Simulation summary

FeTcV$_2$ (Fm$\bar{3}$m, no. 225) | r2SCAN | shear modulus: 106 GPa | Young's modulus: 264 GPa
In$_4$O$_{24}$PbV$_6$Zn (C2/m, no. 12) | r2SCAN+U | shear modulus: 43 GPa | Young's modulus: 111 GPa